Calculated properties

Task: estimate the r2SCAN result for Ru$_3$CuGa$_4$ (Pmmm).
Answer: mean Bader charge (Ru) -0.63 e, mean Bader charge (Cu) -0.09 e and mean Bader charge (Ga) 0.49 e

Task: estimate the r2SCAN result for AgZn$_6$Al$_3$ (P$\bar{3}$m1).
Answer: mean Bader charge (Ag) -0.18 e, mean Bader charge (Zn) -0.24 e and mean Bader charge (Al) 0.54 e

Task: estimate the r2SCAN result for Ca$_2$PdAl$_3$ (P6$_3$/mmc).
Answer: mean Bader charge (Ca) 1.30 e, mean Bader charge (Pd) -2.30 e and mean Bader charge (Al) -0.10 e

Task: estimate the r2SCAN+rVV10 result for TbAl3Cl12 (P3112).
Answer: mean Bader charge (Tb) 2.14 e, mean Bader charge (Al) 2.46 e and mean Bader charge (Cl) -0.79 e

Q: What does r2SCAN give for LiBe2AlSe4 (I-42m)?
A: The mean Bader charge (Li) is 0.87 e, the mean Bader charge (Be) is 1.64 e, the mean Bader charge (Al) is 2.24 e and the mean Bader charge (Se) is -1.60 e.

Task: estimate the r2SCAN result for CdGeAsP (Cc).
Answer: mean Bader charge (Cd) 0.60 e, mean Bader charge (Ge) 0.66 e, mean Bader charge (As) -0.56 e and mean Bader charge (P) -0.71 e

Q: What does r2SCAN give for Ag$_3$Sc$_2$SnSe$_6$ (C2/m)?
A: The mean Bader charge (Ag) is 0.44 e, the mean Bader charge (Sc) is 1.80 e, the mean Bader charge (Sn) is 1.11 e and the mean Bader charge (Se) is -1.01 e.

Q: What does r2SCAN+U give for α-MnMoO4-type chromium orthovanadate?
A: The mean Bader charge (Cr) is 1.95 e, the mean Bader charge (V) is 2.31 e and the mean Bader charge (O) is -1.07 e.